Within r²SCAN shifted to the HSE06 gap, BaC$_2$N$_4$Zn (Pbca, no. 61) is found to have a static index of refraction (electronic only) of 1.87, an electronic part of the relative permittivity (ε$_{el}$) of 3.51, a real part of the complex refractive index at 589 nm of 1.91, a static electronic birefringence of 0.169, a Δn at 589 nm of 0.184 and an Abbe coefficient of 34. Within r²SCAN+rVV10 shifted to the HSE06 gap, SbPoCl (P63mc) is found to have a static index of refraction (electronic only) of 3.44, an electronic part of the relative permittivity (ε$_{el}$) of 11.8, a real part of the complex refractive index at 589 nm of 4.50, a static electronic birefringence of 0.300, a Δn at 589 nm of 1.144 and an E$_{onset}$ (direct absorption, α = 1/μm) of 1.46 eV.